First-principles data

Task: estimate the PBEsol result for SrHfO3 (space group No. 63).
Answer: atomic volume 13.5 A^3/atom